Computed values

compound & system & functional & remark & activation barrier relative to the adsorbed reactant [eV] \\
\hline
the reaction MoO(OH)* → MoO2* + H* on Mo(321) & - & RPBE//rev-vdW-DF2 & - & 0.51 \\
reaction Ru(cod)(CO)* → Ru(cod)* + CO* on Ru(0001) & cod: 1,5-cyclooctadiene & optB88-vdW//rev-vdW-DF2 & the same calculation in rev-vdW-DF2 missed its lab check; an earlier saddle may be higher & 0.31 \\
*CHF$_{3}$ → *CF$_{3}$ + *H over Rh(111) & - & RPBE//rev-vdW-DF2 & the reactant is unbound in this method, so this means little & 1.25 \\